Computed values

## wurtzite ZnO (P63mc), N on O's site, charge +2, spin 1/2, about Cs symmetry, nucleus: Zn with 4 O at 1.97 to 1.99 Å, 5.01 Å from the atom with the most spin, mean of 2 alike
PBEsol on HSE06 geometries results
remark: this charge is never the stable one; the isotropic part lacks core polarization
isotropic ⁶⁷Zn hyperfine coupling a: 2.35 MHz
axial ⁶⁷Zn hyperfine coupling b (A∥ = a + 2b): 0.32 MHz

## gaseous MoSCl2, name: dichlorosulfidomolybdenum
B2GP-PLYP-D3(BJ)//ωB97X-D3(BJ) results
remark: not checked against measurements; spin-contaminated
vertical ionization energy: 8.96 eV
adiabatic ionization energy: 8.60 eV
vertical electron affinity: 2.11 eV
adiabatic electron affinity: 2.40 eV
anion vertical detachment energy: 2.74 eV

## O⁻ formation from gas-phase AsOI⁻ by neutral loss of AsI
ωB97M-V//ωB97X-D3(BJ) results
remark: not checked against measurements
dissociation energy at 0 K: 5.44 eV

## orthorhombic B$_{7}$ReY$_{3}$ (Cmcm, #63), r2SCAN structure, axes a < c < b
r2SCAN+SOC results
product ρλ of resistivity and mean free path (constant mean free path, along a): 25.4 ×10⁻¹⁶ Ω m²
product ρλ of resistivity and mean free path (constant mean free path, along b): 53.1 ×10⁻¹⁶ Ω m²
product ρλ of resistivity and mean free path (constant mean free path, along c): 51.2 ×10⁻¹⁶ Ω m²
product ρλ of resistivity and mean free path (constant mean free path, from the conductivity's mean over directions): 38.6 ×10⁻¹⁶ Ω m²

## inward diffusion of H at the Al-terminated γ-TiAl(110) surface, indices of the four-atom cell, 1.5 H atoms/nm², from its most stable site up to 2.15 Å deep to that 2.15 to 4.3 Å deep, no tunneling
BEEF-vdW + harmonic transition-state theory on rescaled rev-vdW-DF2 geometries and vibrations results
remark: not checked against measurements
log10 of the rate constant in s⁻¹ (200 °C): 7.4
log10 of the rate constant in s⁻¹ (300 °C): 8.3
log10 of the rate constant in s⁻¹ (400 °C): 9.0

## an O vacancy with added H near the interface of amorphous Al2O3 on amorphous InGaZn4O7, 1.9 Å into the amorphous Al2O3 from interface 1
HISS results
remark: one site in one model; a lower structure may be missing; the passivant doesn't stay bonded at the defect; not checked against measurements
binding energy (positive if bound) relative to a free H atom (Fermi level at the VBM of amorphous InGaZn4O7): 5.51 eV
binding energy (positive if bound) relative to a free H atom (Fermi level at mid-gap of amorphous InGaZn4O7): 3.81 eV
binding energy (positive if bound) relative to a free H atom (Fermi level at the CBM of amorphous InGaZn4O7): 2.11 eV

## a-SiO$_{2}$ slab with 4.1 surface OH per nm², reaction [C2F3O2]* + Mo(CO)6 → [C2F3O2]Mo(CO)5* + CO at a full inhibitor layer of CF3COOH (bound by CF3COOH + OH* → C2O2F3* + H2O; 3.4 per nm²), less one molecule per cell,, 1.45 nm² cell, gas at 10 Pa
transition-state theory on optB88-vdW//r2SCAN+rVV10 results
remark: not checked against measurements; an unconfirmed saddle; one patch of a glass that a learned potential made; the slab has a lower form; with estimated vibrations
log10 of the rate constant of the reaction from the adsorbed state in s⁻¹ (250 °C): -1.3

## surface reaction SiCl$_{2}$F$_{2}$* → SiClF$_{2}$* + Cl* on the Ni-terminated δ-Ni$_{2}$Si(100) surface (axes b < a < c)
optB88-vdW//rev-vdW-DF2 results
remark: the same calculation in rev-vdW-DF2 missed its lab check
activation barrier from the adsorbed reactant: 0.31 eV
energy of the transition state relative to the gas-phase reactant: -0.48 eV